Computed values

DFT-PBEsol gives ordered K₂LiAl₀.₅Ga₀.₅P₂ (I222) (-0.75% biaxial strain in the (001) plane) a volume of 22.4 Å³ per atom.
DFT-r2SCAN predicts that BaSrMgGa2P4 (Cm) has a volume of 23.0 Å³ per atom.